Rb₂PdOSe [Imm2, no. 44], under +3.6% shear between [010] and [001] by PET-OMat-S (machine-learned potential) -> energy difference ΔE with respect to the unstrained lattice 0.566 meV atom⁻¹, shear stress τ 0.206 GPa